Calculated properties

1. host In-O bond close to the interface of an amorphous SiO2 film on amorphous InGaZnO4, 1.8 Å into the amorphous InGaZnO4 from interface 1, total charge 0, reaction: In-O + H2 → In-H + H-O: r²SCAN + transition-state theory with a kT/h prefactor (remark: one path at one site in one model; not checked against measurements) log10 of the zero-point-corrected forward rate per second (at 125 °C) 10.1, log10 of the zero-point-corrected forward rate per second (at 400 °C) 11.5
2. a regular Si-O bond near the interface of SiO2 on Si0.5Ge0.5(001) strained to Si, 0.6 Å into the Si0.5Ge0.5 from interface 1, total charge 0, reaction: Si-O + H2 → Si-H + H-O: HSE06 + transition-state theory with a kT/h prefactor (remark: one path at one site in one model; the reactants have a lower arrangement; not checked against measurements) log10 of the zero-point-corrected forward rate per second (at 125 °C) -15.3, log10 of the zero-point-corrected forward rate per second (at 400 °C) -3.6